Simulation summary

HSE12 run on GaLaSrO4 [I4mm] finished: calculated smallest direct gap = 5.524 eV
rVV10 run on PtSSe [Pm], nanosheet, layer count 2 finished: calculated smallest direct gap = 0.785 eV
mBEEF run on Y2GeCl2 [P-3m1], nanosheet, 1 layer thick finished: calculated smallest direct gap = 0.855 eV
DFT-r2SCAN run on layered RhLiO2 (11-20) surface [R-3m], 9.1 Å thick film (remark: doubtful: the gap is so narrow that the bands may be crossed or inverted) finished: calculated smallest direct gap = 0.159 eV
HSEsol run on GaYN2 (11-20) surface [P3m1], 3.5 Å thick film finished: calculated smallest direct gap = 2.594 eV
DFT-PBEsol run on Bi4S5Se [C2/m] finished: calculated smallest direct gap = 0.613 eV
HISS+SOC run on Sn2HfGeO8 [Cmmm] finished: calculated smallest direct gap = 4.824 eV, hole mass (harmonic mean over directions) = 1.594 m_e
DFT-r2SCAN run on RbSbF3Br (010) surface [P-1], 20.4 Å thick film finished: calculated smallest direct gap = 4.246 eV
DFT-HSE06 run on CuCaSb (11-20) surface [P6_3/mmc], 6.6 Å thick film finished: calculated smallest direct gap = 1.118 eV
DFT-r2SCAN run on ZnNaCsS2 (100) surface [C2/c], 10.0 Å thick film finished: calculated smallest direct gap = 2.065 eV
sX-LDA run on ScLuLa2O6 (11-20) surface [P3m1], 5.6 Å thick film finished: calculated smallest direct gap = 3.623 eV
sX-LDA run on beta-NaBH4 [P4_2/nmc] finished: calculated smallest direct gap = 7.029 eV
DFT-HSE06 run on ZnHgBe2S4 (010) surface [Cm], 9.2 Å thick film finished: calculated smallest direct gap = 3.163 eV
GAM run on Ba5SSe4 (100) surface [Immm], 9.2 Å thick film finished: calculated smallest direct gap = 1.921 eV
HISS run on GeSbTe3 [R-3], nanosheet, 1 layer thick finished: calculated smallest direct gap = 1.838 eV
HISS run on Y2LuScO6 [P21/c] finished: calculated smallest direct gap = 6.995 eV
DFT-HSE06 run on Bi2S3 [R-3c], (0001) surface, 6.2 Å film finished: calculated smallest direct gap = 1.709 eV; vs expt.: Bi2S3 (Pnma): smallest direct gap 1.7 eV (electrodeposited film)
DFT-HSE06 run on HgGeS, film with its surfaces parallel to the (11-20) planes, ca. 9 Å thick, outermost germanium exchanged for tin finished: calculated smallest direct gap = 1.341 eV
DFT-HSE06 run on Ge2SeTe (010) surface [Cm], 10.1 Å thick film finished: calculated smallest direct gap = 1.276 eV
DFT-HSE06 run on Na2MgSnSe4 [I-4], (100) surface, 13.8 Å film finished: calculated smallest direct gap = 2.576 eV
DFT-PBEsol run on Pb2O3 [Pnma] finished: calculated smallest direct gap = 0.550 eV
HISS run on CaLiAs (001) surface [P4/nmm], 13.7 Å thick film finished: calculated smallest direct gap = 1.689 eV
HISS run on GaInSc3N5 (010) surface [Imm2], 9.0 Å thick film finished: calculated smallest direct gap = 2.666 eV
DFT-HSE06 run on CaBaAs2 (11-20) surface [P-6m2], 11.8 Å thick film finished: calculated smallest direct gap = 0.516 eV